Simulation summary

At the LDA level, TiSiO4 in #3 (remark: doubtful) shows a harmonic average of the effective mass of holes over crystal directions of 2.219 mₑ.
At the LDA level, Mg3PAs in #25 (remark: doubtful) shows a harmonic average of the effective mass of holes over crystal directions of 0.319 mₑ.
According to PBEsol, NaLaHf2O6 in #38 (at 4 GPa) has a harmonic average of the effective mass of holes over crystal directions of 1.367 mₑ.
At the vdW-DF level, MgZrCSe in #156 (remark: doubtful) shows a harmonic average of the effective mass of holes over crystal directions of 5.309 mₑ.